First-principles data

crystal & symmetry & case & theory & calculated band gap [eV] & lab value \\
\hline
Ge$_{3}$Si & P6$_{3}$mc & - & rSCAN & 0.57 & - \\
CoAl$_{5}$ & - & film with its surfaces parallel to the (001) planes, roughly 13 Å in thickness, a {111} face of the cubic parent, outermost aluminum substituted with indium & DFT-LDA & 0.00 & - \\
karrooite (MgTi2O5) & Cmcm & - & r2SCAN meta-GGA & 3.17 & band gap = 3.4 eV (pseudobrookite) \\
BeCl$_{2}$ & P-3m1 & 2D sheet, 2 ML & LDA (VWN) & 5.69 & - \\
Cs$_{3}$SrPb$_{2}$Cl$_{9}$ & P-3m1 & - & PBE0 & 4.95 & - \\
MgTiO$_{3}$ (001) & C2/m & 19.1 Å slab & DFT (PBEsol) & 2.85 & bulk MgTiO3 (geikielite, R-3): band gap = 3.7 eV \\
V$_{6}$HgGe & Pm-3 & - & r2SCAN meta-GGA & 0.00 & - \\
LiBC (11-20) & P6$_{3}$/mmc & 5.5 Å slab & PBE0@PBE & 1.99 & - \\
Y$_{2}$GaInN$_{4}$ & R-3m & - & HSEsol & 2.73 & - \\
α-LiGaO$_{2}$ & - & - & DFT (PBEsol) & 3.98 & LiGaO2 (orthorhombic, Pna21): band gap = 5.6 eV \\
NbWS$_{4}$ & Cm & - & PBE+D3(BJ) & 0.00 & - \\
Ta$_{2}$WVO$_{8}$ & P2/m & - & DFT-LDA & 0.00 & - \\
C14 NbCr$_{2}$ & - & - & DFT (PBE) & 0.00 & - \\
ZnSe & - & film with its surfaces parallel to the (10-10) planes, ~14 Å thick, outermost Se replaced by Te & HSE06@PBE & 1.87 & - \\
In2VPO8 & Amm2 & - & HSE03 & 4.32 & - \\
TaTiGeSi$_{3}$ & C2 & - & DFT (PBE) & 0.00 & - \\